Computed values

| Formula | Symmetry | Case | Method | Remark | Result |
|---|---|---|---|---|---|
| CF-type monocalcium aluminate | - | - | r²SCAN | - | longest distance from O to its first shell of neighbours 1.988 Å |
| C9H11ClN2O | P-1, no. 2 | at a pressure of 0.5 GPa | HSE06+D3 | - | longest distance from O to its first shell of neighbours 0.980 Å; change in volume -3.833 % |
| Mg2 O3 V1 | Immm, no. 71 | uniaxially strained by -1% along [010] | HSE06 | - | longest distance from O to its first shell of neighbours 2.160 Å; mean transverse strain 0.198 % |
| Sr2Ta2O7 (strontium pyrotantalate) | Cmc2_1, no. 36 | uniaxially strained by -0.75% along [010] | r²SCAN | - | longest distance from O to its first shell of neighbours 2.175 Å; mean transverse strain 0.113 % |
| C4H10N2O2 | Pnma, no. 62 | -0.8% (100) biaxial strain | HSE06+D3 | - | longest distance from O to its first shell of neighbours 1.261 Å; strain normal to the (100) plane 0.818 % |
| Bi2 O6 Te1 | Aea2, no. 41 | - | r²SCAN | - | longest distance from O to its first shell of neighbours 2.400 Å |
| carbon dioxide-III | Cmce, no. 64 | at a pressure of 2 GPa | HSE06+D3 | - | longest distance from O to its first shell of neighbours 1.161 Å |
| In2O3 (indium oxide) | Cmc2_1, no. 36 | -3% (001) biaxial strain | HSE06 | - | longest distance from O to its first shell of neighbours 2.081 Å; strain normal to the (001) plane 1.688 % |
| H2V2O5 | C2/m | -1.2% biaxial strain in the (001) plane | r²SCAN | - | longest distance from O to its first shell of neighbours 1.758 Å; strain normal to the (001) plane 0.603 % |
| triclinic copper tungstate | - | - | r²SCAN | - | longest distance from O to its first shell of neighbours 2.047 Å |
| NOCl | Pnma | at 2 GPa | HSE06+D3 | - | longest distance from O to its first shell of neighbours 1.113 Å; change in volume -12.73 % |
| C18H10Cl2O2S2 | P-1 | at 3 GPa | HSE06+D3 | - | longest distance from O to its first shell of neighbours 1.224 Å; change in volume -14.82 % |
| C6H12N2O8 | P-1, no. 2 | at a pressure of 2 GPa | HSE06+D3 | - | longest distance from O to its first shell of neighbours 1.259 Å; change in volume -10.37 % |
| NiSeO3 | Pnma | -1.5% biaxial strain in the (001) plane | HSE06 | not the ground state | longest distance from O to its first shell of neighbours 1.719 Å; strain normal to the (001) plane 1.137 % |
| MoOBr2 (molybdenum oxydibromide) | C2/m, no. 12 | at a pressure of 4 GPa | r2SCAN+rVV10 | - | longest distance from O to its first shell of neighbours 1.873 Å; change in volume -8.379 % |
| C22H12N2O2S | P-1, no. 2 | at a pressure of 3 GPa | rVV10 | - | longest distance from O to its first shell of neighbours 1.461 Å; change in volume -12.35 % |
| GaNbO4 (gallium niobate) | C2/m, no. 12 | uniaxially strained by +0.75% along [100] | HSE06 | - | longest distance from O to its first shell of neighbours 2.185 Å; mean transverse strain -0.236 % |
| ordered Mg0.25Zn0.75O | Pm, no. 6 | uniaxially strained by -0.75% along [001] | PBEsol | - | longest distance from O to its first shell of neighbours 1.990 Å; mean transverse strain 0.272 % |
| Li2 Na2 O2 S2 Ti1 | C2/m, no. 12 | at a pressure of 16 GPa | r²SCAN | - | longest distance from O to its first shell of neighbours 2.032 Å; change in volume -16.63 % |
| Ag1 Cu3 Nb4 O12 | P1, no. 1 | at a pressure of 7.5 GPa | r²SCAN | - | longest distance from O to its first shell of neighbours 2.210 Å; change in volume -3.771 % |
| Ca1 Cu1 O2 | Cmmm, no. 65 | +3% (010) biaxial strain | r²SCAN | - | longest distance from O to its first shell of neighbours 1.970 Å; strain normal to the (010) plane -0.920 % |
| hanawaltite (Hg7O3Cl2) | - | - | HSE06 | - | longest distance from O to its first shell of neighbours 2.333 Å |
| C16H10ZnN4O2 | P-1, no. 2 | at a pressure of 6 GPa | HSE06+D3 | - | longest distance from O to its first shell of neighbours 1.291 Å; change in volume -18.58 % |
| C6H4Br2O2Se | Pc, no. 7 | at a pressure of 2 GPa | r2SCAN+D3(BJ) | - | longest distance from O to its first shell of neighbours 1.445 Å; change in volume -10.99 % |